DFT-HSE06 predicts that AgCd2F12KLa2 (P-6) has an energy of mixing from KLaCdF6 and AgLaCdF6 in the P-6 structure of 0.726 meV/atom.